Relaxed structures from a DFT study of S on O's site in SnO2 (P42/mnm)

They can include metastable forms and reference structures, such as a clean host or a free molecule. Learned potentials proposed many of the starting structures, and made any amorphous part.

A periodic cell (O79SSn40, charge +5, net moment 1 μB), relaxed in HSE06:
120
Lattice="9.5191 -4.7596 -6.4013 -4.7596 -9.5191 6.4013 -9.5191 4.7596 -6.4013" pbc="T T T"
O 0.898 -0.931 -11.224
O 1.489 -3.246 -9.596
O -1.573 -1.549 -9.618
Sn -0.155 -0.159 -9.602
O -3.279 1.344 -9.603
O -0.864 -3.82 -7.985
O 3.852 -3.829 -7.988
Sn -2.408 -2.469 -7.973
Sn 2.438 -2.325 -8.014
O -3.877 -1.029 -7.966
O 0.918 -0.918 -8.041
O -5.664 0.934 -8.015
O -3.88 -5.77 -7.904
Sn 0.239 -4.721 -6.477
O 3.249 -6.222 -6.409
O -1.437 -6.07 -6.41
Sn -4.982 -4.751 -6.418
Sn 4.743 -4.817 -6.406
O 6.248 -3.426 -6.404
O 1.535 -3.227 -6.398
O -6.215 -1.48 -6.405
O -1.456 -1.442 -6.444
Sn -4.799 -0.006 -6.417
O -3.32 1.431 -6.397
O -8.039 1.511 -6.415
O -3.178 -3.543 -6.221
O -5.636 -8.611 -4.821
Sn 6.998 -7.275 -4.798
Sn -7.222 -7.192 -4.804
Sn 2.407 -7.178 -4.8
O -4.13 -5.803 -4.811
O 5.601 -5.793 -4.801
O 0.962 -5.654 -4.807
Sn -2.308 -5.19 -4.825
O -5.762 -3.808 -4.795
O -0.858 -3.812 -4.817
O 3.87 -3.83 -4.801
Sn -7.188 -2.324 -4.803
Sn 2.477 -2.315 -4.799
Sn -2.338 -2.137 -4.797
O -3.888 -0.919 -4.801
O 0.949 -0.898 -4.795
O -8.584 -0.85 -4.817
O -5.684 0.919 -4.804
Sn -7.108 2.368 -4.804
O -1.096 -8.609 -4.728
S -2.536 -8.12 -4.74
O -3.183 -3.533 -3.391
O -3.127 -8.231 -3.338
O -10.939 -1.357 -3.292
O -1.436 -10.927 -3.225
Sn 4.729 -9.611 -3.206
O 1.421 -8.053 -3.212
O -6.32 -6.26 -3.209
O 3.257 -6.221 -3.196
O -1.432 -6.03 -3.225
Sn -4.979 -4.767 -3.184
Sn 4.745 -4.814 -3.198
Sn -9.525 -4.721 -3.212
O -8.08 -3.293 -3.194
O 1.523 -3.213 -3.2
O -6.229 -1.472 -3.202
Sn -4.803 -0.002 -3.188
Sn -9.485 0.092 -3.238
O -3.311 1.425 -3.202
Sn 0.1 -9.59 -3.116
O 6.206 -8.201 -3.145
Sn 0.228 -4.718 -3.139
O -1.447 -1.437 -3.148
O -3.888 -5.75 -1.701
Sn -11.749 -2.184 -1.703
O -8.581 -0.926 -1.672
Sn 2.354 -11.972 -1.591
O -5.64 -8.598 -1.639
O 3.824 -8.608 -1.639
O -0.892 -8.538 -1.641
Sn -7.172 -7.212 -1.609
Sn 2.374 -7.141 -1.596
Sn -2.286 -7.035 -1.609
O -8.607 -5.701 -1.65
O -5.709 -3.847 -1.572
O -0.858 -3.799 -1.632
Sn -2.439 -2.498 -1.648
Sn -7.148 -2.382 -1.609
Sn 2.436 -2.328 -1.579
O -3.888 -1.036 -1.643
O 0.927 -10.483 -1.539
O 0.954 -5.676 -1.549
O -10.49 -3.773 -1.515
O 0.965 -0.844 -1.523
O -3.256 -8.03 -0.073
Sn -9.428 -4.819 -0.059
O -3.327 -3.441 -0.052
O 3.201 -11.009 0.007
O -1.455 -10.899 -0.018
Sn -4.7 -9.493 -0.016
Sn 0.008 -9.48 0.017
O 1.468 -8.063 -0.002
O -6.265 -6.258 -0.016
O -10.956 -6.152 0.033
O -1.449 -6.146 -0.009
Sn -4.79 -4.855 -0.01
Sn 0.009 -4.693 0.006
O -8.121 -3.282 0.014
O -1.619 -1.574 -0.005
Sn -0.225 -0.219 0.004
O 0.87 -10.469 1.606
O -5.661 -8.622 1.604
O -0.909 -8.548 1.6
Sn -7.146 -7.185 1.6
Sn -2.37 -7.13 1.558
O -3.868 -5.745 1.593
O -8.607 -5.642 1.606
O -5.681 -3.886 1.596
O -0.916 -3.779 1.585
O -1.463 -10.894 3.229
Sn -4.684 -9.475 3.221
O -3.238 -8 3.234
O -6.254 -6.263 3.215
O -5.608 -8.579 4.858

A periodic cell (O79SSn40, charge +1, net moment 1 μB), relaxed in HSE06:
120
Lattice="9.5191 -4.7596 -6.4013 -4.7596 -9.5191 6.4013 -9.5191 4.7596 -6.4013" pbc="T T T"
O 0.944 -0.894 -11.223
O 1.469 -3.266 -9.603
O -1.419 -1.51 -9.627
O -3.391 1.458 -9.526
O -3.664 -5.467 -8.056
O -0.93 -3.859 -8.006
O 3.845 -3.838 -8.004
Sn 2.399 -2.364 -8.003
Sn -2.33 -2.338 -8.019
O -3.819 -0.913 -8.004
O 0.954 -0.896 -8.009
O -5.723 0.879 -7.988
S -4.047 -7.6 -6.402
O -5.392 -6.653 -6.404
O -1.424 -6.241 -6.403
O 3.294 -6.238 -6.403
Sn 4.733 -4.78 -6.402
Sn 0.033 -4.735 -6.403
Sn -4.615 -4.605 -6.403
O 1.468 -3.279 -6.402
O -3.262 -3.177 -6.403
O 6.252 -3.244 -6.402
O -6.176 -1.526 -6.403
O -1.404 -1.456 -6.403
Sn -4.759 -0.024 -6.403
O -8.109 1.519 -6.402
O -3.332 1.465 -6.403
O -5.761 -3.942 -4.851
O -5.862 -8.78 -4.754
O -0.99 -8.59 -4.818
O 3.786 -8.635 -4.797
Sn 2.36 -7.151 -4.802
Sn 7.053 -7.213 -4.77
O 0.927 -5.67 -4.794
O 5.686 -5.66 -4.804
O -0.931 -3.859 -4.8
O 3.845 -3.837 -4.801
Sn -7.161 -2.391 -4.813
Sn 2.399 -2.363 -4.802
Sn -2.331 -2.338 -4.786
O -8.553 -0.878 -4.817
O -3.819 -0.912 -4.801
O 0.954 -0.897 -4.796
O -5.723 0.879 -4.818
Sn -7.119 2.38 -4.81
Sn -7.215 -7.267 -4.7
Sn -2.272 -6.991 -4.687
O -3.664 -5.467 -4.749
O -10.89 -1.445 -3.298
O -3.39 1.458 -3.278
O -1.429 -10.983 -3.209
Sn -4.748 -9.519 -3.196
Sn 0 -9.52 -3.201
Sn 4.727 -9.521 -3.204
O 1.427 -8.053 -3.196
O -3.317 -8 -3.207
O 6.136 -8.011 -3.17
O -6.192 -6.293 -3.225
O 3.306 -6.268 -3.195
Sn -9.519 -4.76 -3.203
Sn -4.793 -4.761 -3.2
Sn 4.721 -4.798 -3.186
Sn 0.043 -4.716 -3.184
O -8.093 -3.294 -3.208
O -3.384 -3.251 -3.233
O 1.469 -3.266 -3.202
O -6.213 -1.509 -3.209
O -1.419 -1.51 -3.178
Sn -9.476 0.044 -3.22
Sn -4.798 -0.038 -3.218
O -1.371 -6.205 -3.105
Sn 2.305 -12.026 -1.703
Sn -11.791 -2.231 -1.717
O 1.006 -10.442 -1.581
O 3.758 -8.702 -1.553
O -5.696 -8.611 -1.603
O -0.935 -8.632 -1.601
Sn 2.358 -7.15 -1.591
Sn -7.15 -7.148 -1.58
Sn -2.386 -7.145 -1.576
O -8.585 -5.651 -1.602
O -3.839 -5.674 -1.608
O 0.966 -5.638 -1.586
O -5.734 -3.876 -1.608
O -10.508 -3.83 -1.586
O -0.948 -3.846 -1.602
Sn -2.466 -2.453 -1.634
Sn -7.159 -2.391 -1.602
Sn 2.4 -2.38 -1.594
O -8.592 -0.911 -1.61
O -3.833 -0.9 -1.6
O 0.944 -0.894 -1.582
O -1.421 -10.993 -0.001
Sn -4.752 -9.512 -0.001
Sn 0.008 -9.53 -0.001
O -3.317 -8.055 -0.001
O 1.412 -8.043 -0.001
O -10.957 -6.215 -0.001
O -6.219 -6.239 -0.001
O -1.444 -6.231 -0.001
Sn -4.787 -4.787 -0.001
Sn -9.525 -4.746 -0.001
Sn -0.008 -4.749 -0.001
O -8.098 -3.283 -0.001
O -3.385 -3.325 -0.001
O -1.574 -1.626 -0.001
Sn -0.194 -0.291 -0.001
O 1.006 -10.442 1.578
O -5.696 -8.612 1.601
O -0.935 -8.632 1.599
Sn -7.15 -7.148 1.578
Sn -2.386 -7.145 1.574
O -8.585 -5.651 1.599
O -3.838 -5.674 1.606
O -0.948 -3.846 1.6
O -1.429 -10.983 3.207
Sn -4.748 -9.519 3.194
O -3.316 -8 3.204
O -6.191 -6.293 3.222
O -5.861 -8.78 4.751

A periodic cell (O79SSn40, charge +2), relaxed in HSE06:
120
Lattice="9.5191 -4.7596 -6.4013 -4.7596 -9.5191 6.4013 -9.5191 4.7596 -6.4013" pbc="T T T"
O 0.912 -0.903 -11.234
O 1.47 -3.256 -9.603
O -1.452 -1.492 -9.612
O -3.329 1.468 -9.598
O -3.796 -5.583 -8.073
O 3.83 -3.851 -8.006
O -0.931 -3.849 -8
Sn -2.384 -2.387 -8.01
Sn 2.413 -2.358 -8.002
O -3.842 -0.933 -8.004
O 0.946 -0.91 -8.009
O -5.692 0.915 -7.989
Sn -4.838 -4.697 -6.516
O -1.317 -6.211 -6.376
O 3.263 -6.198 -6.39
Sn 4.737 -4.778 -6.4
Sn 0.059 -4.693 -6.396
O -3.311 -3.336 -6.391
O 1.486 -3.259 -6.391
O 6.202 -3.339 -6.408
O -6.187 -1.508 -6.396
O -1.455 -1.477 -6.41
Sn -4.76 -0.017 -6.402
Sn 0.004 -0.03 -6.398
O -3.296 1.428 -6.409
O -8.079 1.502 -6.397
S -3.686 -7.609 -6.189
O -3.891 -6.19 -5.331
O -5.812 -8.692 -4.765
O -0.79 -8.698 -4.789
O 3.799 -8.616 -4.81
Sn -7.192 -7.153 -4.817
Sn 7.056 -7.198 -4.771
Sn 2.37 -7.133 -4.791
O 0.898 -5.675 -4.766
O 5.646 -5.702 -4.797
O -5.645 -3.933 -4.81
O -0.919 -3.83 -4.794
O 3.84 -3.824 -4.795
Sn -7.152 -2.366 -4.804
Sn -2.378 -2.377 -4.812
Sn 2.423 -2.341 -4.791
O -8.574 -0.884 -4.81
O -3.841 -0.943 -4.798
O 0.935 -0.917 -4.779
O -5.694 0.9 -4.808
Sn -7.12 2.388 -4.806
Sn -1.933 -7.14 -4.655
O -3.332 -3.427 -3.265
O -10.914 -1.419 -3.275
O -1.432 -10.976 -3.21
Sn 0.085 -9.596 -3.168
Sn -4.74 -9.52 -3.205
Sn 4.719 -9.535 -3.238
O 1.439 -8.051 -3.195
O 6.169 -8.069 -3.186
O -3.216 -8.027 -3.225
O -6.182 -6.264 -3.235
O 3.28 -6.203 -3.201
Sn 4.746 -4.762 -3.195
Sn -9.522 -4.74 -3.198
Sn 0.056 -4.661 -3.175
O -8.046 -3.305 -3.205
O 1.476 -3.228 -3.183
O -6.2 -1.504 -3.21
O -1.475 -1.511 -3.18
Sn -4.772 -0.014 -3.206
Sn 0.013 -0.009 -3.178
Sn -9.487 0.066 -3.218
O -3.326 1.439 -3.208
O -1.426 -6.106 -3.093
Sn -4.906 -4.71 -3.103
O 3.767 -8.59 -1.665
Sn -11.765 -2.234 -1.684
Sn 2.356 -11.946 -1.611
O 0.937 -10.467 -1.563
O -5.654 -8.608 -1.61
O -0.896 -8.591 -1.616
Sn -7.134 -7.189 -1.609
Sn -2.403 -7.159 -1.566
Sn 2.348 -7.104 -1.606
O -8.553 -5.683 -1.634
O -3.885 -5.692 -1.627
O 0.937 -5.629 -1.582
O -10.438 -3.821 -1.564
O -0.929 -3.815 -1.589
Sn -2.476 -2.471 -1.635
Sn 2.405 -2.352 -1.573
Sn -7.174 -2.341 -1.591
O -3.883 -0.978 -1.612
O -8.587 -0.876 -1.618
O -5.746 -3.824 -1.541
O 0.943 -0.847 -1.52
O -1.442 -10.953 0
O 3.281 -11.002 -0.036
Sn 0 -9.495 0.005
O -3.316 -8.076 0.009
O 1.471 -8.059 0.008
O -6.222 -6.26 -0.013
O -10.937 -6.205 0.012
O -1.475 -6.215 -0.001
Sn -9.423 -4.817 -0.02
Sn -4.793 -4.804 0.018
Sn -0.017 -4.741 0.008
O -3.36 -3.364 -0.003
O -8.076 -3.281 0.003
O -1.599 -1.588 -0.007
Sn -0.254 -0.202 0.026
O 0.92 -10.428 1.602
O -5.674 -8.638 1.613
O -0.922 -8.585 1.606
Sn -7.124 -7.195 1.598
Sn -2.395 -7.151 1.591
O -8.536 -5.721 1.601
O -3.853 -5.704 1.596
O -0.938 -3.826 1.597
O -1.45 -10.944 3.228
O -3.283 -8.029 3.231
O -6.213 -6.27 3.207
O -5.772 -8.699 4.801

A periodic cell (O79SSn40), relaxed in HSE06:
120
Lattice="9.5191 -4.7596 -6.4013 -4.7596 -9.5191 6.4013 -9.5191 4.7596 -6.4013" pbc="T T T"
O 0.798 -1.048 -11.178
O 1.499 -3.304 -9.592
O -1.501 -1.472 -9.603
Sn -0.005 -0.013 -9.604
O -3.328 1.461 -9.601
O -3.827 -5.664 -8.016
O -0.909 -3.822 -8.016
O 3.846 -3.822 -8.001
Sn -2.389 -2.38 -7.999
Sn 2.402 -2.355 -8.005
O -3.852 -0.927 -8
O 0.914 -0.93 -8.001
O -5.687 0.928 -8
S -3.086 -8.403 -6.402
O 3.287 -6.21 -6.402
O -1.425 -6.131 -6.402
Sn -4.757 -4.769 -6.402
Sn 4.746 -4.77 -6.402
Sn 0.035 -4.717 -6.402
O -3.301 -3.308 -6.402
O 1.483 -3.281 -6.402
O 6.215 -3.325 -6.402
O -6.211 -1.459 -6.402
O -1.466 -1.464 -6.402
Sn -4.768 0.002 -6.402
Sn -0.017 -0.012 -6.402
O -3.302 1.437 -6.402
O -8.056 1.455 -6.402
O -5.764 -8.664 -4.783
O 3.823 -8.607 -4.799
O -0.781 -8.5 -4.751
Sn -7.155 -7.154 -4.803
Sn 7.063 -7.206 -4.77
Sn 2.375 -7.138 -4.796
O -3.827 -5.664 -4.788
O 0.923 -5.674 -4.791
O 5.649 -5.705 -4.797
O -5.694 -3.853 -4.814
O -0.909 -3.822 -4.789
O 3.846 -3.822 -4.804
Sn -7.131 -2.373 -4.807
Sn -2.389 -2.38 -4.805
Sn 2.402 -2.355 -4.799
O -8.582 -0.904 -4.81
O -3.852 -0.927 -4.804
O 0.914 -0.93 -4.803
O -5.687 0.928 -4.804
Sn -7.144 2.388 -4.807
Sn -2.271 -7.013 -4.707
O -10.951 -1.4 -3.285
O -1.466 -10.943 -3.216
Sn 0.032 -9.518 -3.195
Sn 4.724 -9.537 -3.2
O -3.283 -8.06 -3.185
O 1.495 -8.069 -3.181
O 6.184 -8.091 -3.174
O -6.229 -6.242 -3.207
O 3.299 -6.212 -3.2
Sn -9.487 -4.759 -3.208
Sn -4.795 -4.778 -3.203
Sn 4.749 -4.759 -3.199
Sn 0.037 -4.718 -3.189
O -8.024 -3.309 -3.223
O -3.336 -3.332 -3.229
O 1.499 -3.304 -3.213
O -6.22 -1.452 -3.203
O -1.501 -1.472 -3.201
Sn -9.482 0.041 -3.214
Sn -4.77 0.001 -3.205
Sn -0.005 -0.013 -3.201
O -3.328 1.461 -3.204
O -1.432 -6.159 -3.119
O -10.3 -3.74 -1.653
Sn -11.79 -2.254 -1.696
Sn 2.364 -11.914 -1.6
O 0.924 -10.447 -1.59
O -5.691 -8.61 -1.606
O -0.91 -8.589 -1.599
O 3.825 -8.612 -1.59
Sn -7.156 -7.157 -1.601
Sn -2.398 -7.157 -1.58
Sn 2.388 -7.132 -1.596
O -8.594 -5.69 -1.593
O -3.86 -5.7 -1.604
O 0.937 -5.663 -1.593
O -5.696 -3.848 -1.605
O -0.925 -3.826 -1.596
Sn -7.145 -2.378 -1.607
Sn -2.456 -2.446 -1.633
Sn 2.375 -2.371 -1.597
O 0.798 -1.048 -1.627
O -8.597 -0.915 -1.612
O -3.87 -0.946 -1.606
O -1.451 -10.955 -0.001
O 3.319 -11.013 -0.001
Sn 0.006 -9.499 -0.001
O -3.316 -8.082 -0.001
O 1.458 -8.049 -0.001
O -10.961 -6.212 -0.001
O -6.229 -6.245 -0.001
O -1.47 -6.219 -0.001
Sn -4.793 -4.791 -0.001
Sn -0.007 -4.759 -0.001
Sn -9.517 -4.726 -0.001
O -3.347 -3.355 -0.001
O -8.034 -3.303 -0.001
O -1.614 -1.556 -0.001
Sn -0.246 -0.179 -0.001
O 0.924 -10.447 1.588
O -5.691 -8.61 1.604
O -0.91 -8.589 1.597
Sn -7.156 -7.157 1.6
Sn -2.398 -7.157 1.578
O -8.594 -5.69 1.592
O -3.86 -5.7 1.603
O -0.925 -3.826 1.594
O -1.466 -10.943 3.214
O -3.282 -8.06 3.183
O -6.229 -6.242 3.205
O -5.764 -8.664 4.781
